Calculated properties

Task: estimate the HSE06 result for Nb6WAl (space group Cmmm, No. 65).
Answer: Debye temperature from elastic constants 341.0 K

Q: What does HSE06 give for CaZnAl2 (space group R-3m, No. 166)?
A: The Debye temperature from elastic constants is 382.1 K.

Q: What does PBEsol give for TaW3 (space group Cmcm, No. 63)?
A: The Debye temperature from elastic constants is 350.4 K.

Q: What does r²SCAN give for ordered ZnSe0.8Te0.2 (space group Imm2, No. 44)?
A: The Debye temperature from elastic constants is 268.4 K.

Q: What does LDA give for Ag2GaAlS4 (space group I-4)?
A: The Debye temperature from elastic constants is 277.4 K.

Q: What does PBEsol give for Cu2GeS3 (space group Imm2)?
A: The Debye temperature from elastic constants is 351.9 K.
As measured, Cu2GeS3 (Cc) has a Debye temperature of 254 K (300 K).

Q: What does HSE06 give for Sc2Ru3Ga (space group Cmmm, No. 65)?
A: The Debye temperature from elastic constants is 401.4 K.

Q: What does PBEsol give for In2SnTe5 (space group P1, No. 1)?
A: The Debye temperature from elastic constants is 127.9 K.

Task: estimate the PBEsol result for ordered Cd0.25Mg0.75Se0.5S0.25Te0.25 (space group Cm, No. 8).
Answer: Debye temperature from elastic constants 217.5 K

Q: What does PBEsol give for BeHgSi2P4 (space group I-4, No. 82)?
A: The Debye temperature from elastic constants is 438.7 K.

Task: estimate the PBEsol result for RhCu5 (space group Cmmm).
Answer: Debye temperature from elastic constants 356.5 K

Q: What does r²SCAN give for Hf2VIrO8 (space group Cmm2, No. 35)?
A: The Debye temperature from elastic constants is 493.1 K.

Q: What does HSE06 give for RbBiCl3F (space group Cm, No. 8)?
A: The Debye temperature from elastic constants is 157.6 K.

Q: What does PET-OMAD-S (machine-learned potential) give for Pt3Tl (space group Pm-3m)?
A: The Debye temperature from elastic constants is 212.5 K.

Q: What does PET-OMat-S (machine-learned potential) give for CoSnPb (space group Ima2)?
A: The Debye temperature from elastic constants is 227.2 K.

Q: What does HSE06 give for YCuP (space group P-6m2, No. 187)?
A: The Debye temperature from elastic constants is 464.1 K.

Q: What does SevenNet-l3i5 (machine-learned potential) give for SrPbAlNbO6 (space group F-43m)?
A: The Debye temperature from elastic constants is 507.2 K.

Task: estimate the PBEsol result for NbCu2Al (space group P4mm).
Answer: Debye temperature from elastic constants 420.7 K

Q: What does PBEsol give for ordered In0.5Al0.25Ga0.25Sb0.25As0.75 (space group Cm, No. 8)?
A: The Debye temperature from elastic constants is 264.7 K.

Q: What does PBEsol give for Ta2TiCN2 (space group Ama2, No. 40)?
A: The Debye temperature from elastic constants is 508.2 K.

Q: What does PBEsol give for ZrRh2Au (space group P4/mmm, No. 123)?
A: The Debye temperature from elastic constants is 374.9 K.

Q: What does r²SCAN give for ordered BaMgSi0.5Ge0.5 (space group Pmc2_1, No. 26)?
A: The Debye temperature from elastic constants is 243.3 K.

Task: estimate the HSE06 result for Ti2ZnAl (space group P4/mmm).
Answer: Debye temperature from elastic constants 465.8 K

Task: estimate the PBEsol result for ordered PbS0.25Se0.25Te0.5 (space group R3m, No. 160).
Answer: Debye temperature from elastic constants 198.5 K